Simulation summary

Formula & Case & Method & Remark & Result \\
\hline
N$_{2}$* → 2 N* on B-precovered Mo(110) (23.2 B/nm²) & 1.12 nm² cell & RPBE//rev-vdW-DF2 & - & E$_{a}$,rev (from separately adsorbed products) 2.30 eV; E$_{TS}$ − E(gas-phase reactant) 0.85 eV; transition-state destabilization relative to the clean surface, both energies referenced to the gas (positive = less stable) 1.04 eV \\
surface reaction NH_ad → H_ad + N_ad on Rh(111) in the presence of 13.9 preadsorbed F per nm² & 1.01 nm² cell & RPBE//rev-vdW-DF2 & an adsorbed atom has sunk below the surface & E$_{a}$,rev (from separately adsorbed products) 0.96 eV \\